* Ti2Pd3NiGe3 (space group Amm2, No. 38), -0.75% biaxial strain in the (001) plane: GGA-PBEsol density of states within about 0.2 eV of the Fermi energy 0.940 states/eV per atom, strain energy Es 1.497 meV per atom, mean in-plane stress σ∥ (positive = tensile) -1.868 GPa
* Pb2VO4 (space group I4/mmm, No. 139), on the lattice of Ba2VO4: r2SCAN meta-GGA theoretical band gap Eg 0.35 eV
* CaRh2Sn7 (space group I4/mmm, No. 139): GGA-PBEsol elastic tensor component C33 109.8 GPa, elastic tensor component C44 21.51 GPa, polycrystalline Poisson's ratio ν (Hill average) 0.355, longitudinal wave speed cL in a polycrystal 3.777 km s⁻¹, speed of sound (shear waves, polycrystal) 1.790 km s⁻¹, elastic Debye temperature θD 211.3 K
* Ba2SnGeO6 (space group P4/mmm, No. 123), +2.4% biaxial strain in the (001) plane, other dimensions held: rigid-ion Morse (force field) strain energy Es 15.87 meV per atom, mean in-plane stress σ∥ (positive = tensile) 7.602 GPa
* ordered GeS0.25Te0.75 (space group R3m, No. 160), +1% biaxial strain in the (0001) plane: TPSSh theoretical band gap Eg 0.62 eV
* ZrSi4C5 (space group R3m, No. 160), on the lattice of TiSi4C5: GGA-PBEsol (remark: without LO-TO splitting) ω_max(Γ) 965 cm-1
* Mg2ScVO6 (space group R3, No. 146): WC CBM effective mass 3.34 m0
* W6NiGa (space group Pm-3, No. 200): SevenNet-0 (machine-learned potential) (remark: without LO-TO splitting) ω_max(Γ) 252 cm-1
* TiV3In2C2 (space group P3m1, No. 156): GGA-PBEsol average volume per atom 13.3 Å^3/atom
* Ba2CoPtN (space group P4/mmm): GGA-PBEsol average volume per atom 21.8 Å^3/atom
* BaPbSc4O8 (space group F-43m, No. 216): OFR2 CBM effective mass 1.01 m0
* HfO2 (space group Pbcn, No. 60), -0.75% uniaxial strain along [001]: GW (G0W0 from r2SCAN) theoretical direct gap Eg,dir 6.841 eV [experiment: unstrained HfO2 (phase not stated): smallest direct gap 5.9 eV]
* SrAuPb2Ge (space group I4mm, No. 107): PET-OMAD-S (machine-learned potential) (remark: without LO-TO splitting) ω_max(Γ) 206 cm-1
* ordered VS0.5Se1.5 (space group Pmn2_1, No. 31), on the lattice of Sn2SSe3: SCAN+rVV10 magnetic moment 0.38 μB/atom
* MgCrSi4O10 (space group P4/ncc, No. 130): GGA-PBEsol maximum local spin moment 3.147 μ_B
* BSb (space group P4_2/mnm, No. 136), +1.2% shear strain between [110] and [001]: PBEsol+D3(BJ) theoretical direct gap Eg,dir 0.648 eV